Simulation summary

Q: What does DFT-PBE give for antifluorite Li<sub>2</sub>S(111) (13.2 Å thick film)?
A: The mean distance to the nearest neighbour is 2.458 Å, the distance between the film's outermost nuclei is 11.27 Å and the shortest distance between two atoms is 2.425 Å.

Q: What does DFT-r2SCAN give for MgCdZnO<sub>3</sub>(100) (space group P2<sub>1</sub>/m) (11.0 Å thick film)?
A: The mean distance to the nearest neighbour is 2.087 Å, the distance between the film's outermost nuclei is 10.03 Å and the shortest distance between two atoms is 1.910 Å.